First-principles data

| Formula | System | Method | Remark | Result |
|---|---|---|---|---|
| one Br atom filling a single Al vacancy 2.2 Å beneath the Al/Ir-terminated (110) facet of IrAl | - | BEEF-vdW on rescaled rev-vdW-DF2 geometries | the same calculation in rev-vdW-DF2 missed its lab check on pure metals | E$_{sub}$ (Br from HBr(g) − ½H$_2$(g), Al to Al(s)) 6.42 eV; solute segregation energy (zero at the corresponding site 4.4 Å deep, negative where this site is more stable) -0.86 eV |
| stepped Ir(211) with one Ir atom at a depth of 4.6 Å replaced by I | - | r2SCAN+rVV10 on rescaled rev-vdW-DF2 geometries | the same calculation in rev-vdW-DF2 missed its lab check on pure metals | E$_{sub}$ (I from HI(g) − ½H$_2$(g), Ir to Ir(s)) 4.93 eV |
| Br in place of one Pt atom 2.3 Å below the Pt(111) surface | - | r2SCAN+rVV10 on rescaled rev-vdW-DF2 geometries | the same calculation in rev-vdW-DF2 missed its lab check on pure metals | E$_{sub}$ (Br from HBr(g) − ½H$_2$(g), Pt to Pt(s)) 2.88 eV; solute segregation energy (zero at the corresponding site 4.6 Å deep, negative where this site is more stable) -0.38 eV |
| Cu in place of one Co atom 2.1 Å below the Al/Co-terminated CoAl(110) surface | - | RPBE on rescaled rev-vdW-DF2 geometries | the same calculation in rev-vdW-DF2 missed its lab check on pure metals | ΔE for host + Cu(s) → host with Cu replacing one Co + Co(s, ferromagnetic) 0.57 eV; solute segregation energy (zero at the corresponding site 4.1 Å deep, negative where this site is more stable) -0.38 eV |
| Al in place of one Ru atom 3.9 Å below the stepped Ru(10-15) surface | - | rev-vdW-DF2 | this method missed its lab check on pure metals | substitutional formation energy E$_{form}$ (Al supplied by solid aluminum, Ru removed to solid ruthenium) -0.71 eV |
| Sn in place of one Ti atom 1.3 Å below the Al-terminated γ-TiAl(110) surface | indices of the four-atom cell | rev-vdW-DF2 | this method missed its lab check on pure metals | substitutional energy of Sn at the Ti site (reference states: crystalline α-Sn and Ti) 0.00 eV; solute segregation energy (zero at the corresponding site 4.2 Å deep, negative where this site is more stable) -0.85 eV |
| Co/Si-terminated CoSi(100) with one Si atom 3.0 Å below the surface replaced by Nb | - | r2SCAN+rVV10 on rescaled rev-vdW-DF2 geometries | the same calculation in rev-vdW-DF2 missed its lab check on pure metals; the slab may have a lower magnetic state; the clean slab may be magnetic | substitutional formation energy E$_{form}$ (Nb supplied by solid niobium, Si removed to solid silicon) 1.50 eV |
| substitutional Cu at a top-layer Al site of the Al-terminated Al$_3$Ta(110) surface | - | BEEF-vdW on rescaled rev-vdW-DF2 geometries | the same calculation in rev-vdW-DF2 missed its lab check on pure metals | substitutional formation energy E$_{form}$ (Cu supplied by solid copper, Al removed to solid aluminum) 0.44 eV; solute segregation energy (zero at the corresponding site 5.3 Å deep, negative where this site is more stable) -0.10 eV |
| Ge substituting for one Si atom at a depth of 6.1 Å in Si-terminated CoSi$_2$(111) | - | rev-vdW-DF2 | this method missed its lab check on pure metals; the thin clean slab is slightly more stable with its upper planes slid | substitutional formation energy E$_{form}$ (Ge supplied by solid germanium, Si removed to solid silicon) 0.69 eV |
| Si-terminated MnP-type RhSi(011) with Cu substituted for one Rh atom 3.3 Å below the surface | axes b < a < c | RPBE on rescaled rev-vdW-DF2 geometries | the same calculation in rev-vdW-DF2 missed its lab check on pure metals | substitutional formation energy E$_{form}$ (Cu supplied by solid copper, Rh removed to solid rhodium) 1.47 eV |
| substitutional Ru impurity at a lattice site 4.0 Å beneath the (110) surface of Rh | - | rev-vdW-DF2 | this method missed its lab check on pure metals | substitutional formation energy E$_{form}$ (Ru supplied by solid ruthenium, Rh removed to solid rhodium) 0.00 eV; solute segregation energy (zero at the corresponding site 5.2 Å deep, negative where this site is more stable) -0.02 eV |
| substitutional N impurity at a lattice site 2.1 Å beneath the (110) surface of Mo | N relaxes off the site | RPBE on rescaled rev-vdW-DF2 geometries | the same calculation in rev-vdW-DF2 missed its lab check on pure metals | E$_{subst}$ for N replacing Mo, with μ(N) = E(NH$_3$, gas) − (3/2)E(H$_2$, gas) and μ(Mo) = E(solid Mo) per atom 2.50 eV; solute segregation energy (zero at the corresponding site 4.4 Å deep, negative where this site is more stable) -0.17 eV |
| scandium incorporated at one Si lattice site 4.4 Å beneath the Si-terminated (111) surface of TiSi$_2$ (C54) | axes a < b < c | rev-vdW-DF2 | this method missed its lab check on pure metals; the clean surface is partly reconstructed | substitutional formation energy E$_{form}$ (Sc supplied by solid scandium, Si removed to solid silicon) 0.92 eV |
| titanium replacing one host atom in the outermost plane of the copper (111) surface | - | r2SCAN+rVV10 on rescaled rev-vdW-DF2 geometries | the same calculation in rev-vdW-DF2 missed its lab check on pure metals | substitutional formation energy E$_{form}$ (Ti supplied by solid titanium, Cu removed to solid copper) 0.41 eV; solute segregation energy (zero at the corresponding site 4.1 Å deep, negative where this site is more stable) 0.16 eV |
| Ag substituting for one Al atom at a depth of 5.4 Å in Al-terminated Al$_3$Ti(110) | - | BEEF-vdW on rescaled rev-vdW-DF2 geometries | the same calculation in rev-vdW-DF2 missed its lab check on pure metals | substitutional formation energy E$_{form}$ (Ag supplied by solid silver, Al removed to solid aluminum) 1.20 eV |
| one Ti atom filling a single Ni vacancy 0.3 Å beneath the Ni/Si-terminated (111) facet of NiSi | axes b < a < c, Ti relaxes off the site | RPBE on rescaled rev-vdW-DF2 geometries | the same calculation in rev-vdW-DF2 missed its lab check on pure metals | ΔE for host + Ti(s) → host with Ti replacing one Ni + Ni(s, ferromagnetic) 0.23 eV; solute segregation energy (zero at the corresponding site 4.0 Å deep, negative where this site is more stable) -0.86 eV |
| substitutional Ge at a lattice site 5.2 Å below the ferromagnetic Ni(100) surface | - | RPBE on rescaled rev-vdW-DF2 geometries | the same calculation in rev-vdW-DF2 missed its lab check on pure metals | ΔE for host + Ge(s) → host with Ge replacing one Ni + Ni(s, ferromagnetic) -0.79 eV |
| substitutional sodium on an tantalum site in a-Cu$_{50}$Ta$_{50}$ | mean over sites | RPBE on r2SCAN geometries | not checked against measurements; a learned potential made the glass; only 2 sites gave a value | substitutional defect formation energy (bulk Na and bulk Ta reservoirs) 2.51 eV |
| S substituting for one Si atom at a depth of 1.4 Å in Si-terminated NiSi$_2$(111) | - | rev-vdW-DF2 | this method missed its lab check on pure metals; metastable, as the impurity lies lower away from the site | S-for-Si substitutional energy with μ(S) = E(H$_2$S, gas) − E(H$_2$, gas) and μ(Si) = E(solid Si) per atom 1.19 eV; solute segregation energy (zero at the corresponding site 4.6 Å deep, negative where this site is more stable) 0.14 eV |
| N substituting for one Al atom at a depth of 2.9 Å in Al-terminated NiAl(100) | N relaxes off the site | r2SCAN+rVV10 on rescaled rev-vdW-DF2 geometries | the same calculation in rev-vdW-DF2 missed its lab check on pure metals; the clean slab may be magnetic; run without spin, though it may be magnetic; a host atom moved far off its site; metastable, as a structure with a displaced host atom lies lower | E$_{subst}$ for N replacing Al, with μ(N) = E(NH$_3$, gas) − (3/2)E(H$_2$, gas) and μ(Al) = E(solid Al) per atom 3.49 eV |
| Cu substituting for one Zr atom at a depth of 1.1 Å in Si-terminated ZrSi$_2$(021) | axes c < a < b | RPBE on rescaled rev-vdW-DF2 geometries | the same calculation in rev-vdW-DF2 missed its lab check on pure metals | substitutional formation energy E$_{form}$ (Cu supplied by solid copper, Zr removed to solid zirconium) 2.95 eV; solute segregation energy (zero at the corresponding site 4.6 Å deep, negative where this site is more stable) -0.78 eV |
| Cl in place of one W atom 3.1 Å below the W(100) surface | - | rev-vdW-DF2 | this method missed its lab check on pure metals | E$_{sub}$ (Cl from HCl(g) − ½H$_2$(g), W to W(s)) 4.56 eV; solute segregation energy (zero at the corresponding site 4.6 Å deep, negative where this site is more stable) -0.53 eV |
| H in place of one Mo atom 1.1 Å below the Si-terminated tetragonal MoSi2(112) surface | H sits at the side of the vacancy, whose formation is included | BEEF-vdW on rescaled rev-vdW-DF2 geometries | the same calculation in rev-vdW-DF2 missed its lab check on pure metals; metastable, as the impurity lies lower away from the site | substitution energy (H taken from gaseous ½ H2, Mo returned to solid Mo) 3.16 eV; solute segregation energy (zero at the corresponding site 5.0 Å deep, negative where this site is more stable) -1.08 eV |
| Al in place of one Si atom 5.1 Å below the Si/Ti-terminated Ti5Si3(0001) surface | - | rev-vdW-DF2 | this method missed its lab check on pure metals | substitutional formation energy E$_{form}$ (Al supplied by solid aluminum, Si removed to solid silicon) 1.36 eV |